{"formula": "pristine Co(0001)", "case": "surface Co atom (bonded to 9 Co, and to C of the adsorbate; 0.1 Å above the adsorbate-free surface's top heavy atom; one of 5 alike) beside the adsorbed product of the step ZnEt* → Zn* + Et* (earlier: ZnEt2 dissociates at its bond to Et), coverage 1.19 × 10¹⁴ cm⁻²", "xc": "PBEsol ΔSCF on r2SCAN+rVV10 geometries", "remark": "its lab check passed, but had no case like this; the product may have lower forms; about the mean of a spin-split line", "core-level Co 2p3/2 binding-energy shift (relative to the substrate's own line) [eV]": -0.16}